Simulation summary

Compound	Symmetry	Case	Functional	CQ(⁷³Ge) [MHz]	Quadrupole asymmetry parameter	Voronoi atomic spin population ρ [electrons]	s-projected spin magnetization within the atom's PAW sphere [electrons]	Spin-up minus spin-down p occupation in the atom's PAW sphere [electrons]	Atomic d spin population ρd (PAW sphere) [electrons]
rutile GeO2	P42/mnm	N on O's site next to Si on Ge's site, charge 0, spin 1/2, about C2v symmetry, nucleus: Ge with 5 O at 1.88 to 1.92 Å and 1 N at 1.93 Å, 1.93 Å from the atom with the most spin, mean of 2 alike	HSE06	30.5	0.70	-0.006	-0.006	-0.009	0.002